DFT results

At the DFT-PBE level, RhRu2Al3 in P-3m1 (on the lattice of RhNi2Al3) shows a density of states within about 0.2 eV of the Fermi energy of 0.486 states/eV per atom, a polarization-averaged intraband plasma energy of 5.891 eV, a free-carrier plasma energy in the ab plane of 6.005 eV, a c-axis unscreened plasma energy of 5.656 eV, a direction-averaged ρλ of 9.882 10⁻¹⁶ Ω m² and a ρλ figure of merit for basal-plane transport of 10.03 10⁻¹⁶ Ω m².
At the DFT-PBEsol level, ZrTi3Si3Ge in Pm ((001) biaxial strain, ε = -1.2%) shows a density of states within about 0.2 eV of the Fermi energy of 0.300 states/eV per atom, an E_strained − E_unstrained of 3.967 meV per atom and a direction-averaged in-plane stress σip (positive for tension) of -3.338 GPa.
At the DFT (r2SCAN) level, PtCu2Al3 in Fmm2 shows a density of states within about 0.2 eV of the Fermi energy of 0.330 states/eV per atom.
According to DFT (LDA), Ni2GaAs in Pmn21 has a density of states within about 0.2 eV of the Fermi energy of 0.400 states/eV per atom.
At the vdW-DF2 level, PtNiSi in F-43m ((110) biaxial strain, ε = -3%) shows a density of states within about 0.2 eV of the Fermi energy of 0.447 states/eV per atom and an average band velocity magnitude at EF of 6.252 10⁵ m/s.
At the DFT-PBE level, IrPt2TiSi4 in Pm (in the IrPt2NiSi4 lattice) (remark: doubtful) shows a density of states within about 0.2 eV of the Fermi energy of 0.330 states/eV per atom.
According to PBE+SOC, Ga2NAs in R3m has a density of states within about 0.2 eV of the Fermi energy of 0.131 states/eV per atom.
According to revPBE, a sheet of MoZrS4 (on the lattice of HfZrS4) has a density of states within about 0.2 eV of the Fermi energy of 0.449 states/eV per atom, a near-EF spin polarization of 84.35 % and a maximum atom-resolved spin moment of 1.488 μB.